NaNiIO6 (P312, No. 149) by r2SCAN+U+rVV10 -> minimum interband spacing to the next-higher band over near-edge electron states 0.30 eV, smallest principal value of the conduction-band effective mass tensor 4.00 m_0, largest principal value of the conduction-band effective mass tensor 4.89 m_0, splitting between the spin-up and spin-down conduction band minima 0.00 eV, splitting between the lowest and next conduction bands at the conduction band minimum 0.45 eV, smallest separation ΔE_min to the next band for near-edge hole states 0.01 eV
wolframite-type MnMoO4 (P2/c, No. 13) by r2SCAN+U+rVV10 -> minimum interband spacing to the next-higher band over near-edge electron states 0.06 eV, smallest principal value of the conduction-band effective mass tensor 1.47 m_0, largest principal value of the conduction-band effective mass tensor 9.28 m_0, splitting between the spin-up and spin-down conduction band minima 0.00 eV, splitting between the lowest and next conduction bands at the conduction band minimum 0.21 eV, smallest separation ΔE_min to the next band for near-edge hole states 0.00 eV
GeTeS (P21/c) by r2SCAN+rVV10 -> minimum interband spacing to the next-higher band over near-edge electron states 0.00 eV, smallest principal value of the conduction-band effective mass tensor 0.70 m_0, largest principal value of the conduction-band effective mass tensor 1.74 m_0, splitting between the spin-up and spin-down conduction band minima 0.00 eV, splitting between the lowest and next conduction bands at the conduction band minimum 0.04 eV, smallest separation ΔE_min to the next band for near-edge hole states 0.02 eV
rocksalt ZnO by r2SCAN+rVV10 (remark: or more) -> minimum interband spacing to the next-higher band over near-edge electron states 5.00 eV, splitting between the lowest and next conduction bands at the conduction band minimum 5.00 eV